Calculated properties

With DFT (LDA), we obtain for YPtGe (Pnma) a computed Eg of 0.00 eV. Calculations on TaNbOs6Ir2 (C2) with DFT (r2SCAN) yield a heat of formation of -0.21 eV/atom. Calculations on MnWO4(SeO3) (P-3) with r2SCAN+U+rVV10 yield a largest local moment of 2.58 μ_B and an E(lowest non-FM order) − E(FM) of -5 meV per magnetic atom. Calculations on AuScTe3 (Cmcm) with r2SCAN+rVV10 yield a total magnetic moment per atom of 0.00 μ_B/atom. Calculations on InGe3N5 (P-6m2) with DFT (r2SCAN) yield a total magnetic moment per atom of 0.00 μ_B/atom. Calculations on Ba4As2Te (P-4) with r2SCAN+rVV10 yield a heat of formation of -1.61 eV/atom. With DFT (r2SCAN), we obtain for Ca2La3Ge5 (Cmcm) a cell volume per atom of 26.1 Å3/atom. Calculations on Cs2KLi2I5 (Pnma) with DFT (r2SCAN) yield a G-modulus of 4 GPa and an elastic modulus (E) of 11 GPa. With r2SCAN+U, we obtain for KCu2O2 (Cmcm) a computed lowest direct bandgap of 1.48 eV. Calculations on Sr3LaWN5 (P21/c) with DFT (r2SCAN) yield a density ρ of 5.97 g/cm³, an energy relative to the most stable decomposition products of 39 meV per atom and an energy of cohesion of 5.34 eV/atom. Calculations on LaCoN (P42/mmc) with DFT (r2SCAN) yield a density ρ of 7.05 g/cm³, an energy relative to the most stable decomposition products of 172 meV per atom, an energy of cohesion of 5.33 eV/atom and a N(EF) of 0.26 per eV per atom. Calculations on FeB2 (iron diboride) (Pmmn) with DFT (r2SCAN) yield a heat of formation of -0.11 eV/atom. Calculations on the (1-31) surface of Gd3Y13O23 (P1) with DFT (r2SCAN) yield a specific surface energy of 1.01 J/m2. With r2SCAN+rVV10, we obtain for Li2HgSnTe4(0 1 0) (Pmn21) an ionization potential (IP) of 5.39 eV. With DFT (r2SCAN), we obtain for Fe2AgGe (P3) a density ρ of 8.48 g/cm³, an energy relative to the most stable decomposition products of 36 meV per atom, an energy of cohesion of 4.03 eV/atom and a N(EF) of 0.37 per eV per atom. Calculations on ZrTi3CrMn3Fe4(1 1 1) (Pm) with DFT (r2SCAN) yield a specific surface energy of 2.44 J/m2. Calculations on FeScSe3 (Cmme) with r2SCAN+rVV10 yield a density ρ of 4.81 g/cm³ and an energy of cohesion of 4.52 eV/atom. Calculations on NiPd2(0001) (P-3m1) with r2SCAN+rVV10 yield an E_vac − EF of 4.71 eV. With r2SCAN+U+rVV10, we obtain for PbMnZrO5 (P42/nmc) a total magnetic moment per atom of 0.00 μ_B/atom. Calculations on MgCN2 (Pnnm) with r2SCAN+rVV10 yield a density ρ of 2.58 g/cm³, an energy relative to the most stable decomposition products of 53 meV per atom and an energy of cohesion of 5.52 eV/atom. With DFT (r2SCAN), we obtain for a (3 1 0)-oriented surface of stishovite (silica) a specific surface energy of 1.66 J/m2. As measured, SiO2 (amorphous) has a mean surface energy of 0.27 J/m² (surface enthalpy). Calculations on Sc3ZrO6 (P21/m) with DFT (r2SCAN) yield a total magnetic moment per atom of 0.00 μ_B/atom. With r2SCAN+rVV10, we obtain for K2CuBi(3 1 0) (Cmcm) a specific surface energy of 0.33 J/m2. With DFT (r2SCAN), we obtain for MgNb2N4 (P-3m1) a cell volume per atom of 12.5 Å3/atom. With HSEsol, we obtain for YbHgCl2 (P-3m1) a computed Eg of 2.70 eV. With DFT (r2SCAN), we obtain for BeB10C4 (C2) a total magnetic moment per atom of 0.00 μ_B/atom. With DFT (r2SCAN), we obtain for CaZrWN4 (P-1) a heat of formation of -1.27 eV/atom. With r2SCAN+U+rVV10, we obtain for AuCr2SbO4 (P3) a cell volume per atom of 13.7 Å3/atom. With DFT (r2SCAN), we obtain for Rb2HgP (R-3m) a total magnetic moment per atom of 0.00 μ_B/atom. Calculations on Cu5C2S (P1) with DFT (r2SCAN) yield a cell volume per atom of 12.5 Å3/atom. With DFT (r2SCAN), we obtain for Ti5Mo3Fe11 (P-6m2) a largest local moment of 2.55 μ_B, a magnetization of 0.00 T and an unsigned degree of spin polarisation at EF of 0.00 %. Calculations on Er6CoBr10 (P-1) with hybrid DFT (HSE06) (remark: 4f levels left out) yield a computed Eg of 0.64 eV.